First-principles data

Au-doped Σ17(410)[001] symmetric tilt grain boundary in fcc Cu, one solute atom per 0.79 nm² / r²SCAN (remark: only its sign was checked against measurements) / Rice-Wang change in the work of separation per solute atom (negative if embrittling) (solute at its most stable site on either fracture surface) 0.06 eV / change in the work of separation per area (solute at its most stable site on either fracture surface) 0.01 J/m²
Ni segregated to the coincidence interface between Ru(0001) and O-terminated alpha-quartz SiO2(0001), one solute atom per 0.82 nm², matched at 13:4 surface cells, rotated by 13.9°, SiO2 strained by -0.9% and -0.9% / PBEsol (remark: the same calculation in r2SCAN missed its lab check; an idealized interface, with no sites tried inside the SiO2; the fracture surfaces are metastable; the bare oxygen-rich face may have a lower form) / Rice-Wang change in the work of separation per solute atom (negative if embrittling) (solute on the Ru fracture surface) -0.48 eV
lanthanum at the coincidence-lattice interface between the (111) face of Cu and the (0001) face of Ru, one solute atom per 0.72 nm², matched at 13:12 surface cells, rotated by 16.1°, Ru strained by -2.7% and -2.7% / PBEsol (remark: the same calculation in r2SCAN missed its lab check; an idealized interface, with no sites tried inside the Ru; the conductor would break within itself first) / Rice-Wang change in the work of separation per solute atom (negative if embrittling) (solute on the Ru fracture surface) -2.91 eV
Zr at the coincidence interface of Ru(0001) with bcc Ta(110), one solute atom per 0.76 nm², matched at 6:5 surface cells, rotated by 19.5°, Ta strained by 0.2% and -1.8% / r²SCAN (remark: this method missed its lab check; an idealized interface, with no sites tried inside the Ta; the conductor would break within itself first) / Rice-Wang change in the work of separation per solute atom (negative if embrittling) (solute on the Ta fracture surface) 1.06 eV / change in the work of separation per area (solute on the Ta fracture surface) 0.22 J/m²